First-principles data

r²SCAN+rVV10 run on triclinic As1 Bi1 O5 Ti1 [P-1] finished: shortest As–O bond length = 1.77 Å, shortest Ti–O bond length = 1.77 Å, shortest Bi–O bond length = 2.18 Å
r²SCAN+U run on CrF3 [R-3c] finished: shortest Cr–F bond length = 1.91 Å